Computed values

Within SOGGA, the Rh-Pt compound RhPt [P4/nmm, no. 129] is found to have a basal-plane resistivity scaling figure of merit (ρ0λ) of 3.878 10⁻¹⁶ Ω m² and a (ρλ)_c of 5.285 10⁻¹⁶ Ω m². Ru2Cu [I4/mmm] was studied in SOGGA, where its basal-plane resistivity scaling figure of merit (ρ0λ) equals 5.545 10⁻¹⁶ Ω m² and its (ρλ)_c equals 11.85 10⁻¹⁶ Ω m². Within r2SCAN, the Ag-Cu-Ga compound AgCuGa2 [I4/mmm, no. 139] is found to have a basal-plane resistivity scaling figure of merit (ρ0λ) of 6.843 10⁻¹⁶ Ω m² and a (ρλ)_c of 8.526 10⁻¹⁶ Ω m². Within PBEsol, TaZr2CN2 [I4mm] is found to have a basal-plane resistivity scaling figure of merit (ρ0λ) of 7.281 10⁻¹⁶ Ω m², a (ρλ)_c of 20.61 10⁻¹⁶ Ω m², a ν_VRH of 0.248, a longitudinal sound speed in the polycrystalline material of 7.266 km/s, a transverse sound velocity vt of the polycrystalline aggregate of 4.207 km/s and a Debye temperature derived from elastic moduli of 614.3 K. Within r2SCAN, the Ta-Ag-Cu compound TaAgCu2 [I4/mmm, no. 139] (fixed TaRuCu2 cell) is found to have a basal-plane resistivity scaling figure of merit (ρ0λ) of 8.277 10⁻¹⁶ Ω m² and a (ρλ)_c of 15.04 10⁻¹⁶ Ω m². magnesium scandium oxide (MgSc2O) [R3m, no. 160] was studied in r2SCAN, where its basal-plane resistivity scaling figure of merit (ρ0λ) equals 10.81 10⁻¹⁶ Ω m² and its (ρλ)_c equals 22.62 10⁻¹⁶ Ω m². ZrNbSe4 [I-4m2] was studied in PBEsol, where its basal-plane resistivity scaling figure of merit (ρ0λ) equals 21.19 10⁻¹⁶ Ω m², its (ρλ)_c equals 41.62 10⁻¹⁶ Ω m², its ν_VRH equals 0.208, its longitudinal sound speed in the polycrystalline material equals 4.481 km/s, its transverse sound velocity vt of the polycrystalline aggregate equals 2.720 km/s and its Debye temperature derived from elastic moduli equals 316.2 K. TiSiSb [P4/nmm] was studied in PBEsol, where its basal-plane resistivity scaling figure of merit (ρ0λ) equals 12.53 10⁻¹⁶ Ω m², its (ρλ)_c equals 38.72 10⁻¹⁶ Ω m², its ν_VRH equals 0.178, its longitudinal sound speed in the polycrystalline material equals 6.363 km/s, its transverse sound velocity vt of the polycrystalline aggregate equals 3.982 km/s and its Debye temperature derived from elastic moduli equals 503.0 K. Within r2SCAN, VRuSi [I4mm] (on the lattice of MoRuSi) is found to have a basal-plane resistivity scaling figure of merit (ρ0λ) of 13.61 10⁻¹⁶ Ω m² and a (ρλ)_c of 7.917 10⁻¹⁶ Ω m². Within PBEsol, ScIr3Al2 [P4/mmm] is found to have a basal-plane resistivity scaling figure of merit (ρ0λ) of 25.58 10⁻¹⁶ Ω m², a (ρλ)_c of 25.86 10⁻¹⁶ Ω m², a ν_VRH of 0.325, a longitudinal sound speed in the polycrystalline material of 5.086 km/s, a transverse sound velocity vt of the polycrystalline aggregate of 2.588 km/s and a Debye temperature derived from elastic moduli of 355.8 K. Ti2NSb [R3m, no. 160] was studied in r2SCAN, where its basal-plane resistivity scaling figure of merit (ρ0λ) equals 11.02 10⁻¹⁶ Ω m² and its (ρλ)_c equals 15.30 10⁻¹⁶ Ω m². Within r2SCAN, yttrium tantalum nitride (YTaN2) [R-3m, no. 166] is found to have a basal-plane resistivity scaling figure of merit (ρ0λ) of 9.294 10⁻¹⁶ Ω m² and a (ρλ)_c of 14.88 10⁻¹⁶ Ω m².